DFT results

InGaZnO4 (amorphous, low density, 5.24 g/cm³), O atom (bonded to 2 In and 1 Ga at 1.85 to 2.20 Å), quenched, defect-free, sample ID 2 by HSE06 on r2SCAN geometries (remark: such values missed their lab check; a learned potential made the glass) -> C_Q(¹⁷O) 5.22 MHz